Calculated properties

- ZrClF (#194): LDA ρ 3.752 g/cm³, avg. NN distance rNN 2.199 Å, unit-cell parameter a 4.234 Å, length of lattice vector c 8.303 Å, avg. NN distance at the Zr site (2 neighbors) 2.076 Å
- 2H-WSSe: PBE+D3(BJ) ρ 8.814 g/cm³, avg. NN distance rNN 2.451 Å, unit-cell parameter a 3.214 Å, length of lattice vector c 12.42 Å, avg. NN distance at the W site (6 neighbors) 2.471 Å
- WAl3 (#139): PBEsol ρ 7.349 g/cm³, avg. NN distance rNN 2.697 Å, unit-cell parameter a 3.815 Å, length of lattice vector c 8.223 Å, avg. NN distance at the W site (12 neighbors) 2.769 Å
- SnGe2Si3N8 (#5): r2SCAN ρ 4.969 g/cm³, avg. NN distance rNN 1.768 Å, unit-cell parameter a 9.475 Å, lattice parameter b 6.794 Å, length of lattice vector c 6.642 Å, interaxial angle β in the conventional cell 134.0 °
- PdSi2 (#194): PBE ρ 5.876 g/cm³, avg. NN distance rNN 2.606 Å, unit-cell parameter a 4.436 Å, length of lattice vector c 5.392 Å, mean distance between the Si site and its first-shell neighbors 2.823 Å
- PbSnSbH (#38): rev-vdW-DF2 ρ 7.991 g/cm³, avg. NN distance rNN 2.717 Å, unit-cell parameter a 3.253 Å, lattice parameter b 3.246 Å, length of lattice vector c 17.66 Å, avg. NN distance at the H site (4 neighbors) 2.306 Å
- Ga4PAs3 (P-4m2): PBEsol ρ 5.045 g/cm³, avg. NN distance rNN 2.419 Å, unit-cell parameter a 3.964 Å, length of lattice vector c 11.20 Å, avg. NN distance at the Ga site (4 neighbors) 2.427 Å
- B20 ruthenium monosilicide: r2SCAN ρ 8.237 g/cm³, avg. NN distance rNN 2.378 Å, unit-cell parameter a 4.705 Å, avg. NN distance at the Ru site (7 neighbors) 2.529 Å; vs experiment: density 8.25 g/cm³ (FeSi type), a = 4.703 Å (FeSi type)
- PbGeCTe (R3m): rev-vdW-DF2 ρ 8.037 g/cm³, avg. NN distance rNN 2.301 Å, unit-cell parameter a 3.309 Å, length of lattice vector c 27.42 Å, mean distance between the Te site and its first-shell neighbors 2.767 Å
- Cd6As3Bi (R-3m): PBEsol ρ 7.128 g/cm³, avg. NN distance rNN 2.746 Å, unit-cell parameter a 9.672 Å, length of lattice vector c 9.560 Å, avg. NN distance at the Bi site (6 neighbors) 3.071 Å
- Mg5STe4 (#160): PBE ρ 3.448 g/cm³, avg. NN distance rNN 2.703 Å, unit-cell parameter a 4.481 Å, length of lattice vector c 55.15 Å, avg. NN distance at the Mg site (4 neighbors) 2.753 Å
- Ag2TeO3 (C2/m): PBEsol ρ 5.907 g/cm³, avg. NN distance rNN 2.015 Å, unit-cell parameter a 11.57 Å, lattice parameter b 6.151 Å, length of lattice vector c 7.448 Å, interaxial angle β in the conventional cell 123.9 °
- AuGaBi2 (#156): PBE ρ 8.579 g/cm³, avg. NN distance rNN 2.788 Å, unit-cell parameter a 4.377 Å, length of lattice vector c 7.989 Å, avg. NN distance at the Au site (4 neighbors) 2.813 Å
- Nb4CN3 (#221): PBE ρ 8.107 g/cm³, avg. NN distance rNN 2.217 Å, unit-cell parameter a 4.434 Å, avg. NN distance at the Nb site (6 neighbors) 2.217 Å
- HfZrCrN3 (P3m1): PBEsol (remark: not the ground state) ρ 9.615 g/cm³, avg. NN distance rNN 2.156 Å, unit-cell parameter a 3.147 Å, length of lattice vector c 7.325 Å, avg. NN distance at the Cr site (6 neighbors) 2.102 Å
- In2Ga3As3Bi2 (R3m): LDA ρ 6.523 g/cm³, avg. NN distance rNN 2.576 Å, unit-cell parameter a 4.218 Å, length of lattice vector c 53.61 Å, avg. NN distance at the Bi site (4 neighbors) 2.786 Å